Computed values

Q: What does LDA give for C substituting for O (4-fold site) in Zr3GeO8 (I-42m) (1 in 16)?
A: The calculated energy of the lowest unoccupied state relative to the highest occupied state is 0.600 eV.

Task: estimate the LC-ωPBE result for a hydrogen-on-oxygen substitution (H_O) (3-fold site) in orthorhombic CuGeO3 (1 out of 18) (remark: not the ground state).
Answer: calculated energy of the lowest unoccupied state relative to the highest occupied state 5.524 eV, cell spin magnetic moment 5 μ_B and maximum local spin moment 0.773 μ_B

Task: estimate the PBEsol result for a neutral germanium vacancy (V_Ge) (next to 4 Si) in SnGe5Si8 (#8) (42-atom simulation cell).
Answer: calculated energy of the lowest unoccupied state relative to the highest occupied state 0.000 eV

Task: estimate the PBE0-1/3 result for CaMg6VO8 (#123).
Answer: calculated energy of the lowest unoccupied state relative to the highest occupied state 4.107 eV and maximum local spin moment 2.416 μ_B

Q: What does HSE12 give for O substituting for Cl (6-fold site) in Tl5Cl3Br2 (C2/m) (16.7% O)?
A: The calculated energy of the lowest unoccupied state relative to the highest occupied state is 1.656 eV, the cell spin magnetic moment is 1 μ_B and the maximum local spin moment is 0.592 μ_B.

Task: estimate the HSE06 result for a zinc-on-palladium substitution (Zn_Pd) in L12 Pd3Sn (#221) (1 out of 24).
Answer: calculated energy of the lowest unoccupied state relative to the highest occupied state 0.000 eV

Task: estimate the LDA result for N substituting for O (site 15 of 15) in Al10Ge2O19 (Cmc21) (1 in 38).
Answer: calculated energy of the lowest unoccupied state relative to the highest occupied state 0.878 eV

Task: estimate the r2SCAN+SOC result for a bismuth-on-sulfur substitution (Bi_S) in Cu2HgSiS2Te2 (#5) (1 out of 8).
Answer: calculated energy of the lowest unoccupied state relative to the highest occupied state 0.000 eV

Task: estimate the DD-r2SCANH result for a neutral palladium vacancy (V_Pd) in RbKPdBr4 (#47) (28-atom simulation cell).
Answer: calculated energy of the lowest unoccupied state relative to the highest occupied state 3.449 eV, cell spin magnetic moment 2 μ_B and maximum local spin moment 0.443 μ_B

Task: estimate the LDA result for SnGeSi4 (#156).
Answer: calculated energy of the lowest unoccupied state relative to the highest occupied state 0.059 eV

Task: estimate the HSE12 result for a lead-on-bismuth substitution (Pb_Bi) in a sheet of Bi2Sb2S3Te3 (1 out of 4).
Answer: calculated energy of the lowest unoccupied state relative to the highest occupied state 0.133 eV

Q: What does HSEsol give for a nitrogen-on-oxygen substitution (N_O) (site 3 of 4) in CaZrTi2O7 (#5) (1 out of 21)?
A: The calculated energy of the lowest unoccupied state relative to the highest occupied state is 2.309 eV, the cell spin magnetic moment is 1 μ_B and the maximum local spin moment is 0.662 μ_B.

Q: What does r²SCAN give for an antimony-on-tellurium substitution (Sb_Te) (site 2 of 2) in ordered HgS0.25Te0.75 (#115) (16.7% Sb-doped)?
A: The calculated energy of the lowest unoccupied state relative to the highest occupied state is 0.000 eV.

Q: What does DD-RSH-CAM give for Ag substituting for Se (site 1 of 2) in ε-InSe (P-6m2) (1 in 16)?
A: The calculated energy of the lowest unoccupied state relative to the highest occupied state is 0.000 eV.

Q: What does HSE06 give for W3MoS6Te2 (#187)?
A: The calculated energy of the lowest unoccupied state relative to the highest occupied state is 0.065 eV.

Q: What does MS-B86bl give for an arsenic-on-nitrogen substitution (As_N) in Ca4PdN2 (#63) (25% As-doped)?
A: The calculated energy of the lowest unoccupied state relative to the highest occupied state is 0.000 eV.

Task: estimate the r²SCAN result for a neutral strontium vacancy (V_Sr) (11-fold site) in Sr6SiSn2 (#157) (27-atom simulation cell).
Answer: calculated energy of the lowest unoccupied state relative to the highest occupied state 0.000 eV

Q: What does DD-r2SCANH give for an iridium-on-silicon substitution (Ir_Si) in tetragonal SiS2 (#122) (1 out of 8) (remark: doubtful: the run may have ended in a false, metastable or unconverged electronic or spin state)?
A: The calculated energy of the lowest unoccupied state relative to the highest occupied state is 0.000 eV.

Q: What does vdW-DF2 give for a neutral tantalum vacancy (Vac_Ta) (site 3 of 4) in Ta4NbV3C4 (#156) (48-atom simulation cell)?
A: The calculated energy of the lowest unoccupied state relative to the highest occupied state is 0.000 eV.

Task: estimate the r²SCAN result for Ni substituting for Zn in Zr3RuZn2 (P-3m1) (1 in 12).
Answer: calculated energy of the lowest unoccupied state relative to the highest occupied state 0.000 eV

Task: estimate the HSE06 result for a tantalum-on-niobium substitution (Ta_Nb) in ordered NbGa1.5Al1.5 (#115) (1 out of 8).
Answer: calculated energy of the lowest unoccupied state relative to the highest occupied state 0.000 eV

Task: estimate the HSE06 result for B substituting for Ge (5-fold site) in CaGe2O5 (Pbam) (1 in 8).
Answer: calculated energy of the lowest unoccupied state relative to the highest occupied state 2.009 eV, cell spin magnetic moment 1 μ_B and maximum local spin moment 0.462 μ_B

Task: estimate the PBEsol result for a neutral cadmium vacancy (V_Cd) (site 1 of 2) in PbCd2Se3 (#15) (36-atom simulation cell).
Answer: calculated energy of the lowest unoccupied state relative to the highest occupied state 0.000 eV

Task: estimate the HSEsol result for a neutral antimony vacancy (V_Sb) (next to 3 Al and 1 Ga) in Ga5Al2As5Sb2 (#8) (42-atom simulation cell) (remark: doubtful: the moment doesn't fit the electron count, so bands are partly filled on this k-mesh).
Answer: calculated energy of the lowest unoccupied state relative to the highest occupied state 0.000 eV, cell spin magnetic moment 0.500 μ_B and maximum local spin moment 0.062 μ_B

Q: What does PBEsol give for a neutral cadmium vacancy (V_Cd) (site 4 of 4) in ordered Cd0.875Zn0.125S (#44) (32-atom simulation cell)?
A: The calculated energy of the lowest unoccupied state relative to the highest occupied state is 0.000 eV.

Task: estimate the HSE06 result for a neutral gallium vacancy (V_Ga) (site 2 of 2) in ordered In0.2Ga0.8N (#44) (30-atom simulation cell).
Answer: calculated energy of the lowest unoccupied state relative to the highest occupied state 0.884 eV, cell spin magnetic moment 3 μ_B and maximum local spin moment 0.689 μ_B

Q: What does HSE06 give for an indium-on-mercury substitution (In_Hg) (site 4 of 4) in Hg3Se2Te (#25) (1 out of 12)?
A: The calculated energy of the lowest unoccupied state relative to the highest occupied state is 0.000 eV.

Q: What does LDA+SOC give for a neutral Pb vacancy (next to 2 Se and 4 Te) in Pb3Sn3SeTe5 (P2/m) (24-atom cell)?
A: The calculated energy of the lowest unoccupied state relative to the highest occupied state is 0.000 eV.

Q: What does LDA give for Be substituting for Ru in B20 RuGe (P213) (25% Be)?
A: The calculated energy of the lowest unoccupied state relative to the highest occupied state is 0.081 eV.

Task: estimate the TASK result for an iodine-on-sulfur substitution (I_S) (4-fold site) in chalcostibite CuSbS2 (12.5% I-doped).
Answer: calculated energy of the lowest unoccupied state relative to the highest occupied state 0.000 eV

Task: estimate the r2SCAN+D4 result for a neutral antimony vacancy (V_Sb) (site 2 of 3) in Sb3Te2S (#164) (48-atom simulation cell).
Answer: calculated energy of the lowest unoccupied state relative to the highest occupied state 0.000 eV

Task: estimate the r2SCAN+D4 result for an oxygen-on-nitrogen substitution (O_N) in Al2NP (#160) (1 out of 7).
Answer: calculated energy of the lowest unoccupied state relative to the highest occupied state 0.000 eV